According to DD-PBE0 on HSE06 geometries, rhodium replacing gallium in hexagonal GaN (charge -1, spin 3/2, about C3v symmetry, nucleus: Ga with 4 N at 1.95 Å, 5.19 Å from the atom with the most spin) has a ⁶⁹Ga quadrupolar coupling constant C<sub>Q</sub> of -0.47 MHz and an atomic spin population (Voronoi partitioning) of 0.003 electrons.